DFT results

Calculations on interstitial H at the (103)[010] symmetric tilt grain boundary in C11b WSi2 (one solute atom per 1.00 nm²) with PBEsol (remark: not checked against measurements) yield a segregation energy from an interstitial site in bulk WSi2 (negative if bound) (most stable site) of -0.16 eV.